Task: estimate the r2SCAN+rVV10 result for NH4B5O6(OH)4·2H2O (space group Aea2).
Answer: shortest H–O bond length 0.98 Å, shortest N–H bond length 1.02 Å and shortest B–O bond length 1.36 Å

Task: estimate the r2SCAN+rVV10 result for CeTl2RbI8 (space group P-1).
Answer: shortest Ce–I bond length 3.02 Å, nearest-neighbour spacing d(I–I) 3.17 Å, shortest Tl–I bond length 3.49 Å and shortest Rb–I bond length 3.83 Å

Task: estimate the r2SCAN+U+rVV10 result for potassium tetrachloroferrate(III) (space group Pnna).
Answer: shortest Fe–Cl bond length 2.21 Å and shortest K–Cl bond length 3.17 Å

Task: estimate the r2SCAN result for Y2Mg2Ru (space group I4/mmm).
Answer: shortest Y–Ru bond length 2.93 Å and nearest-neighbour spacing d(Mg–Mg) 3.07 Å

Task: estimate the r2SCAN result for RhCu<sub>2</sub>Al<sub>4</sub> (space group Cmmm).
Answer: shortest Cu–Al bond length 2.53 Å and shortest Rh–Al bond length 2.53 Å

Task: estimate the r2SCAN+rVV10 result for KHSO<sub>5</sub>·H<sub>2</sub>O (space group C2/c).
Answer: shortest H–O bond length 0.98 Å, nearest-neighbour spacing d(O–O) 1.45 Å, shortest S–O bond length 1.45 Å and shortest K–O bond length 2.72 Å

Task: estimate the r2SCAN result for Al3Pd2U (space group P6/mmm).
Answer: shortest Pd–Al bond length 2.63 Å and shortest U–Pd bond length 3.10 Å

Q: What does r2SCAN give for Fe<sub>2</sub>Al<sub>9</sub> (space group P2<sub>1</sub>/c)?
A: The shortest Fe–Al bond length is 2.36 Å.

Task: estimate the r2SCAN result for BaAuNpO<sub>6</sub> (space group C2).
Answer: shortest Np–O bond length 1.88 Å, shortest Au–O bond length 1.98 Å and shortest Ba–O bond length 2.64 Å

Q: What does r2SCAN give for MgSn(SO<sub>4</sub>)<sub>3</sub> (space group R3c)?
A: The shortest S–O bond length is 1.44 Å, the shortest Mg–O bond length is 2.03 Å and the shortest Sn–O bond length is 2.03 Å.

Q: What does r2SCAN give for Zr<sub>2</sub>NiAl<sub>3</sub> (space group R-3m)?
A: The shortest Ni–Al bond length is 2.57 Å and the shortest Zr–Al bond length is 2.99 Å.

Task: estimate the r2SCAN result for Hf<sub>5</sub>Co<sub>2</sub> (space group C2/c).
Answer: shortest Hf–Co bond length 2.51 Å

Q: What does r2SCAN+rVV10 give for InCl<sub>2</sub>F (space group Immm)?
A: The shortest In–F bond length is 2.09 Å and the shortest In–Cl bond length is 2.51 Å.

Q: What does r2SCAN give for SrCu4Bi (space group F-43m)?
A: The nearest-neighbour spacing d(Cu–Cu) is 2.65 Å, the shortest Cu–Bi bond length is 3.12 Å and the shortest Sr–Cu bond length is 3.12 Å.

Q: What does r2SCAN give for TiNb<sub>3</sub> (space group P4/mmm)?
A: The nearest-neighbour spacing d(Nb–Nb) is 2.85 Å and the shortest Ti–Nb bond length is 2.85 Å.

Task: estimate the r2SCAN result for NaDySeS (space group R3m).
Answer: shortest Dy–S bond length 2.76 Å, shortest Dy–Se bond length 2.85 Å and shortest Na–S bond length 2.95 Å